First-principles data

La5Cu4Zn [P4/mmm], (101) surface, 3.5 Å film / hybrid DFT (HSE06) / calculated electronic band gap 0.00 eV